Simulation summary

HSE06 + spin-orbit coupling run on In5SnSb3Te (space group P1) finished: electron mass in the lightest direction = 0.016 m_e, electron mass in the heaviest direction = 0.020 m_e, electron density of states mass = 0.014 m_e, effective density of conduction states at 300 K = 3.9e+16 per cm³